Computed values

| formula | case | method | remark | total binding energy of the two coadsorbed reactants relative to the free molecules and surface (negative if bound) [eV] |
|---|---|---|---|---|
| β-Si3N4(0001) with a mixed termination of 6.0 NH2 nm⁻² and 6.0 NH nm⁻² | etch step (*N)2(*NH)Si(OCH3) + HF(g) + H2O(g) → (*N)2(*NH)SiF + CH3OH(g) + H2O(g) (HF replacing OCH3, with H2O as the proton's relay), 1.50 nm² cell | HSE06-D3(BJ)//r²SCAN+rVV10 with a ωB97M-V cluster correction | not checked against measurements; a proton is already shared or passed in the adsorbed state | -1.23 |